Calculated properties

crystal; symmetry; method; remark; calculated energy gap [eV]
WNiCu2O5; C2/m; r2SCAN+U; -; 1.11
NdKF4; Pnma; r2SCAN0; 4f levels left out; 10.77
Bi2Au3Cs3; Ibam; HSE06; -; 1.62
Al2ZrS5; P21/m; r2SCAN+rVV10; -; 1.48